DFT results

The (110) surface of La2RuPd (Fm-3m) (12.6 Å film) was studied in r²SCAN+SOC, where its density of states within about 0.2 eV of the Fermi energy equals 0.695 states/eV per atom.
A 2D sheet of HfSn2S6 was studied in LDA, where its electron affinity (EA) equals 6.1 eV.
Within LDA, the neutral tellurium self-interstitial in HgZn2Te3 (Pm) (vs. pure elements, 24 atoms/cell) is found to have an E_f of 2.4 eV.
Within r2SCAN, neutral antisite tin on the indium sublattice in Ag8In2Sn (P-1) (vs. pure elements, 33 atoms/cell) is found to have an E_f of 0.4 eV.
The (001) surface plane of CaLa4N4 (I4/m) (5.3 Å thin film) was studied in r2SCAN, where its mean NN distance equals 2.326 Å, its geometric slab thickness excluding atomic radii equals 2.672 Å and its min. internuclear distance equals 2.300 Å.
The (101) surface of NbSn2 (I4/mcm) (6.5 Å film) was studied in PBEsol (remark: doubtful: the cells may differ in a second way, such as a distortion that only some of them made, so their differences needn't come from the stated change), where its density of states within about 0.2 eV of the Fermi energy equals 0.772 states/eV per atom.
Y4Si3GeO14 (P21) was studied in SevenNet-0+D3(BJ) (machine-learned potential), where its formation energy equals -3.2 eV per atom.
Germanium on the bismuth site (6-fold site) in Bi2Se2ClI (P3m1) (1/8 substitution) was studied in HSE06+D3(BJ), where its computed energy gap between occupied and unoccupied states equals 0.741 eV, its net magnetic moment of the simulation cell (spin only) equals 1 μB and its maximum spin magnetic moment on a single atom equals 0.238 μB.
ZnCd5B2P2O14 (P1) was studied in r2SCAN, where its ρ equals 5.011 g cm⁻³, its mean NN distance equals 1.652 Å, its lattice parameter a equals 5.076 Å, its cell parameter along the b axis equals 8.409 Å, its cell length c equals 8.584 Å and its average distance between Zn and its 4 nearest neighbours equals 2.064 Å.
Lead on the aluminum site (site 4 of 4) in Al3P2As (P-4m2) (1/24 substitution) was studied in PBEsol, where its substitution energy E_sub equals 2.1 eV.
Within r2SCAN, germanium on the gallium site in Mn3Ga (P21/m) (1/8 substitution) (remark: doubtful: the cell isn't fully relaxed) is found to have a substitution energy E_sub of 0.2 eV.
The (010) surface plane of MgCd2Zn2S5 (Cm) (3.9 Å thin film) was studied in r2SCAN, where its electron affinity (EA) equals 3.4 eV.
Within PBEsol, the (010) surface plane of La2NiSn4 (Amm2) (11.3 Å thin film) is found to have an E_surf of 1.2 J/m².
The (11-20) surface plane of NaLiZnTe2 (P3m1) (8.8 Å thin film) was studied in HSE06, where its mean NN distance equals 2.727 Å, its geometric slab thickness excluding atomic radii equals 7.266 Å and its min. internuclear distance equals 2.553 Å.
Within mBEEF, tantalum heminitride (P-31m) is found to have a density of states within about 0.4 eV of the Fermi energy of 0.359 states/eV per atom.
Within r²SCAN+D3(BJ), W3MoS7Se (Pm) is found to have a lattice parameter a of 6.501 Å, a cell parameter along the b axis of 3.186 Å, a cell length c of 11.04 Å, a ρ of 7.197 g cm⁻³, a mean NN distance of 2.412 Å and a conventional unit-cell parameter β of 106.3 degrees.
Within r2SCAN, scandium on the platinum site in orthorhombic platinum monosilicide (Pnma) (1/16 substitution) is found to have a lattice parameter a of 5.619 Å, a cell parameter along the b axis of 3.598 Å, a cell length c of 6.030 Å, a mean distance between the dopant and its 10 nearest neighbours of 2.733 Å and a lattice volume change on a per-atom basis of 1.122 %.
Within HISS, Hg2ZnS3 (Cmc21) is found to have a computed band gap of 1.7 eV.
A neutral vacant tin site (site 4 of 5) in Sn5Ge10Si (P3m1) (vs. pure elements, 48 atoms/cell) was studied in r2SCAN (remark: doubtful), where its E_f equals 2.2 eV.
Within r²SCAN+SOC, the (010) surface plane of TaPt2Si3 (Pmc21) (9.3 Å thin film) (remark: doubtful: it includes the strain energy of another functional's geometry) is found to have an E_surf of 2.4 J/m².
Within rVV10, RbLaTl2Br6 (R3) (remark: doubtful: it relaxed to a cell whose proportions differ from the given one's by over 8%) is found to have a second-order elastic constant C13 of 10.80 GPa, a second-order elastic constant C33 of 9.25 GPa, a second-order elastic constant C44 of 3.08 GPa and a ν_H of 0.410.
The (11-20) surface of CsLaTe2 (R3m) (7.0 Å film) was studied in SG4, where its computed min. direct gap equals 1.368 eV.
Within PBEsol, MnNi5 (Cmmm) is found to have a bulk modulus of 209 GPa.
Within r²SCAN+D3(BJ), a 2D sheet of Ni5SiSe2 (I4/mmm) (1 monolayer) is found to have a formation energy of -0.4 eV per atom.
Within vdW-DF, Ti4PdS8 (I-4m2) (remark: doubtful: it includes the strain energy of another functional's geometry) is found to have a formation energy of -1.4 eV per atom.
AlGaSi2O6 (P31m) was studied in PBEsol, where its computed band gap equals 4.3 eV.
Zn3SSe2 (P31m) was studied in HSE06, where its computed largest gap near E_F equals 2.651 eV and its computed energy gap between occupied and unoccupied states equals 2.651 eV.
Within LDA, W2MoSeS3Te2 (Cm) (remark: doubtful: it includes the strain energy of another functional's geometry) is found to have a formation energy of -0.7 eV per atom.
Within HSE06, the (110) surface plane of MnRh2Al (Fm-3m) (6.3 Å thin film) is found to have a vacuum work function of 4.6 eV.
Within r²SCAN+D3(BJ)-ATM+SOC, ThIrSi3 (I4mm) is found to have a density of states within about 0.2 eV of the Fermi energy of 0.341 states/eV per atom.
Within HSEsol, iron on the vanadium site (site 4 of 4) in V15Ru (Pm-3m) (1/30 substitution) is found to have a density of states within about 0.4 eV of the Fermi energy of 1.038 states/eV per atom.
Within PET-OMat-S (machine-learned potential), lead on the indium site in A15 Nb3In (1/8 substitution) is found to have a substitution energy E_sub of 0.4 eV.